{"formula": "hafnium(IV) oxide (HfO2)", "sg": "Pca21, #29", "case": "F–Al complex (FO–AlHf), charge -1, spin 1/2, on the O site with 3 Hf at a mean 2.10 Å, about C1 symmetry, nucleus: Hf with 7 O at 2.05 to 2.23 Å, 3.42 Å from the atom with the most spin", "xc": "HSE", "remark": "hardly checked against measurements for such a metal; this charge is never the stable one; the electron may be partly the host's own; the orbital term is left out, and may be large; the isotropic part lacks core polarization", "¹⁷⁷Hf A-tensor eigenvalue of smallest magnitude [MHz]": 30.8, "principal component of A(¹⁷⁷Hf) with the second-largest magnitude [MHz]": 33.1, "hafnium-177 hyperfine interaction tensor eigenvalue farthest from zero [MHz]": 33.8}